DFT results

Q: What does DFT-PBEsol give for the band of the bend of OH bonded to Ga (the higher in wavenumber of 2 such; one mode per cell) on amorphous InGaZnO₄ with 6.9 OH/nm² (1.2 nm² supercell) (remark: not checked against measurements; one small patch, and a learned potential made the glass)?
A: The infrared intensity (per cell, field normal to the surface) is 22 km/mol.

Task: estimate the transition-state theory on optB88-vdW//r2SCAN+rVV10 result for the reaction [C2H3O2]* + MoCl5 → Cl* + [C2H3O2]MoCl4 at a full inhibitor layer of acetic acid (bound by AcOH + OH* → C2H3O2* + H2O; 3.4 per nm²) on amorphous SiO₂ with 4.1 OH/nm² (A = 1.45 nm², P = 10 Pa) (remark: not checked against measurements; one patch of a glass that a learned potential made; the slab has a lower form; with estimated vibrations).
Answer: Arrhenius activation energy of desorption of the gaseous product (400 °C) 1.06 eV and log10 of the rate constant of desorption of the gaseous product in s⁻¹ (400 °C) 10.5